DFT results

At the r2SCAN+rVV10 level, a neutral In antisite on the P site in CuPt-ordered InP0.5As0.5 (28-atom supercell) (remark: doubtful: the moment doesn't fit the electron count, so bands are partly filled on this k-mesh) shows a cell spin magnetic moment of 1.249 Bohr magnetons and a largest atomic spin magnetic moment of 0.185 Bohr magnetons.
At the r²SCAN level, a La-on-Mg substitution in MgZn2Te3 in P3m1 (1 in every 4 substituted) (remark: doubtful) shows a cell spin magnetic moment of 0.369 Bohr magnetons and a largest atomic spin magnetic moment of 0.082 Bohr magnetons.